1. Ca3Au4In2Ga2 in P-3m1: r²SCAN unscreened free-electron (Drude) plasma energy 4.82 eV, smallest principal Drude plasma energy ħω_p 4.50 eV, lowest bulk plasmon energy 11.44 eV, Q_LSP (−ε′/ε″) at 633 nm 0.12, total solar absorptance of an opaque surface 38 %, daylight transmission at 10 nm thickness 25 %
2. Sr3LaSi8 in P-4m2: r²SCAN unscreened free-electron (Drude) plasma energy 3.28 eV, smallest principal Drude plasma energy ħω_p 2.04 eV, lowest bulk plasmon energy 14.05 eV, Q_LSP (−ε′/ε″) at 633 nm 0.09, total solar absorptance of an opaque surface 44 %, daylight transmission at 10 nm thickness 34 %
3. PrBi in P4/mmm: r²SCAN+rVV10 unscreened free-electron (Drude) plasma energy 3.86 eV, smallest principal Drude plasma energy ħω_p 2.59 eV, lowest bulk plasmon energy 14.09 eV, total solar absorptance of an opaque surface 46 %, daylight transmission at 10 nm thickness 23 %, bandwidth of hyperbolic dispersion 0.12 eV
4. TaNiPd6 in I4/mmm: r²SCAN unscreened free-electron (Drude) plasma energy 3.98 eV, smallest principal Drude plasma energy ħω_p 3.68 eV, lowest bulk plasmon energy 8.70 eV, Q_LSP (−ε′/ε″) at 633 nm 0.27, total solar absorptance of an opaque surface 35 %, daylight transmission at 10 nm thickness 15 %
5. RuAl3 in Cmcm: r²SCAN unscreened free-electron (Drude) plasma energy 4.23 eV, smallest principal Drude plasma energy ħω_p 2.68 eV, lowest bulk plasmon energy 19.26 eV, total solar absorptance of an opaque surface 51 %, daylight transmission at 10 nm thickness 32 %, bandwidth of hyperbolic dispersion 0.05 eV
6. YCo2Al5 in Immm: r²SCAN unscreened free-electron (Drude) plasma energy 4.28 eV, smallest principal Drude plasma energy ħω_p 3.63 eV, lowest bulk plasmon energy 16.07 eV, total solar absorptance of an opaque surface 43 %, daylight transmission at 10 nm thickness 25 %, bandwidth of hyperbolic dispersion 0.00 eV
7. YCoGa4 in Pmma: r²SCAN unscreened free-electron (Drude) plasma energy 2.44 eV, smallest principal Drude plasma energy ħω_p 2.33 eV, lowest bulk plasmon energy 14.58 eV, total solar absorptance of an opaque surface 42 %, daylight transmission at 10 nm thickness 16 %, bandwidth of hyperbolic dispersion 0.00 eV
8. Ta2VB2 in P4/mbm: r²SCAN unscreened free-electron (Drude) plasma energy 4.29 eV, smallest principal Drude plasma energy ħω_p 4.05 eV, lowest bulk plasmon energy 23.14 eV, total solar absorptance of an opaque surface 44 %, daylight transmission at 10 nm thickness 22 %, bandwidth of hyperbolic dispersion 0.00 eV
9. LaScNi2Ga2 in P-3m1: r²SCAN unscreened free-electron (Drude) plasma energy 3.54 eV, smallest principal Drude plasma energy ħω_p 2.94 eV, lowest bulk plasmon energy 13.34 eV, Q_LSP (−ε′/ε″) at 633 nm 0.27, total solar absorptance of an opaque surface 43 %, daylight transmission at 10 nm thickness 35 %
10. NiPdZn2 in P4/mmm: r²SCAN unscreened free-electron (Drude) plasma energy 6.64 eV, smallest principal Drude plasma energy ħω_p 5.90 eV, lowest bulk plasmon energy 12.42 eV, Q_LSP (−ε′/ε″) at 633 nm 0.46, total solar absorptance of an opaque surface 35 %, daylight transmission at 10 nm thickness 34 %
11. Ta4Nb4Pd in I4/mmm: r²SCAN unscreened free-electron (Drude) plasma energy 5.08 eV, smallest principal Drude plasma energy ħω_p 4.69 eV, lowest bulk plasmon energy 13.61 eV, Q_LSP (−ε′/ε″) at 633 nm 0.38, total solar absorptance of an opaque surface 33 %, daylight transmission at 10 nm thickness 20 %
12. Zr3Ga4 in Cmcm: r²SCAN unscreened free-electron (Drude) plasma energy 3.28 eV, smallest principal Drude plasma energy ħω_p 3.19 eV, lowest bulk plasmon energy 15.77 eV, total solar absorptance of an opaque surface 49 %, daylight transmission at 10 nm thickness 26 %, bandwidth of hyperbolic dispersion 0.00 eV